Computed values

Compound, Space group, Functional, Remark, Result
Mo2SiO5, P-1, DFT-r2SCAN, -, largest atomic moment 1.34 μB; magnetisation 0.00 T
Lu2VMnC3, Cm, DFT-r2SCAN, -, largest atomic moment 2.16 μB; magnetisation 0.00 T; size of the spin polarisation at Fermi level 0.00 %; lead of parallel spins over the best other order -36 meV per magnetic atom
Ti4Te5, P-1, r2SCAN+rVV10, the magnetic order is undecided, largest atomic moment 1.24 μB; magnetisation 0.21 T; size of the spin polarisation at Fermi level 80 %
Tb13Cr3Ge2Te12, P4mm, DFT-r2SCAN, 4f moments left out; the magnetic order is undecided, largest atomic moment 3.85 μB; magnetisation 0.06 T; size of the spin polarisation at Fermi level 10 %
Mn2Ga6P, Cmm2, DFT-r2SCAN, the magnetic order is undecided, largest atomic moment 3.71 μB; magnetisation 0.00 T; size of the spin polarisation at Fermi level 7 %
Ta2Mn2Fe2Si5, Ibam, DFT-r2SCAN, -, largest atomic moment 2.42 μB; magnetisation 0.00 T; size of the spin polarisation at Fermi level 0.00 %; lead of parallel spins over the best other order -37 meV per magnetic atom
Mn3CoP3, Pnma, r2SCAN+rVV10, -, largest atomic moment 3.03 μB; magnetisation 0.00 T; size of the spin polarisation at Fermi level 0.00 %; lead of parallel spins over the best other order -75 meV per magnetic atom
Nb4Fe5Ge3, C2/m, DFT-r2SCAN, -, largest atomic moment 2.61 μB; magnetisation 0.00 T; size of the spin polarisation at Fermi level 0.00 %; lead of parallel spins over the best other order -13 meV per magnetic atom
CoTcO3, R-3, DFT-r2SCAN, -, largest atomic moment 2.45 μB; magnetisation 0.00 T; lead of parallel spins over the best other order -195.1 meV per magnetic atom
YAlAs2, Amm2, r2SCAN+rVV10, -, largest atomic moment 0.27 μB; magnetisation 0.00 T; size of the spin polarisation at Fermi level 0.00 %; lead of parallel spins over the best other order -79 meV per magnetic atom
CaCr2Bi2, P21/m, DFT-r2SCAN, -, largest atomic moment 3.27 μB; magnetisation 0.00 T; size of the spin polarisation at Fermi level 0.00 %
Li2Y2FeS5, P21/m, DFT-r2SCAN, -, largest atomic moment 2.96 μB; magnetisation 0.00 T
CaCoC, P42/mmc, DFT-r2SCAN, the magnetic order is undecided, largest atomic moment 1.42 μB; magnetisation 0.25 T; size of the spin polarisation at Fermi level 52 %
VWSi2, Pmma, DFT-r2SCAN, the magnetic order is undecided, largest atomic moment 0.91 μB; magnetisation 0.08 T; size of the spin polarisation at Fermi level 5 %; lead of parallel spins over the best other order 0.0 meV per magnetic atom
Y3NiO6, Cmc21, r2SCAN+U, -, largest atomic moment 1.88 μB; magnetisation 0.26 T; lead of parallel spins over the best other order 3 meV per magnetic atom
ZrCrAs, Pnma, DFT-r2SCAN, -, largest atomic moment 2.93 μB; magnetisation 0.00 T; size of the spin polarisation at Fermi level 0.00 %; lead of parallel spins over the best other order -194.1 meV per magnetic atom